DFT results

## NiMnSc2O6 (P2_1/c)
r2SCAN+U results
Ni-site Vzz: 2.37 ×10²¹ V/m²
electric field gradient asymmetry η at the nickel nucleus: 0.14
modulus of the nickel nuclear quadrupole coupling e²Qq/h: 9.28 MHz
highest Ni NQR frequency: 4.65 MHz
Mn-site Vzz: -1.99 ×10²¹ V/m²
electric field gradient asymmetry η at the manganese nucleus: 0.29

## C3H7NO7Zn (P212121)
r2SCAN+rVV10 results
N-site Vzz: 8.83 ×10²¹ V/m²
electric field gradient asymmetry η at the nitrogen nucleus: 0.13
modulus of the nitrogen nuclear quadrupole coupling e²Qq/h: 4.36 MHz
highest N NQR frequency: 3.42 MHz
Zn-site Vzz: -1.61 ×10²¹ V/m²
electric field gradient asymmetry η at the zinc nucleus: 0.96

## ordered Mg0.2Zn0.8 (Cmcm)
r2SCAN meta-GGA results
Mg-site Vzz: 0.12 ×10²¹ V/m²
electric field gradient asymmetry η at the magnesium nucleus: 0.98
modulus of the magnesium nuclear quadrupole coupling e²Qq/h: 0.569 MHz
highest Mg NQR frequency: 0.151 MHz

## YVFe4 (F-43m)
r2SCAN meta-GGA results
Y-site Vzz: 0.00 ×10²¹ V/m²
V-site Vzz: 0.00 ×10²¹ V/m²
Fe-site Vzz: -8.34 ×10²¹ V/m²
electric field gradient asymmetry η at the iron nucleus: 0.00

## Y3Co3Cu (Cmcm)
r2SCAN meta-GGA results
Cu-site Vzz: -5.31 ×10²¹ V/m²
electric field gradient asymmetry η at the copper nucleus: 0.38
modulus of the copper nuclear quadrupole coupling e²Qq/h: 28.3 MHz
highest Cu NQR frequency: 14.5 MHz

## MgGaSi (Pnma)
r2SCAN meta-GGA results
Mg-site Vzz: 0.50 ×10²¹ V/m²
electric field gradient asymmetry η at the magnesium nucleus: 0.33
modulus of the magnesium nuclear quadrupole coupling e²Qq/h: 2.39 MHz
highest Mg NQR frequency: 0.704 MHz
Ga-site Vzz: -1.96 ×10²¹ V/m²
electric field gradient asymmetry η at the gallium nucleus: 0.93

## C13H11CuN3O6 (P-1)
r2SCAN+rVV10 results
Cu-site Vzz: -11.1 ×10²¹ V/m²
electric field gradient asymmetry η at the copper nucleus: 0.43
modulus of the copper nuclear quadrupole coupling e²Qq/h: 58.9 MHz
highest Cu NQR frequency: 30.3 MHz

## FrTl4Br5 (Immm)
r2SCAN+rVV10 results
Fr-site Vzz: 16.8 ×10²¹ V/m²
electric field gradient asymmetry η at the francium nucleus: 0.84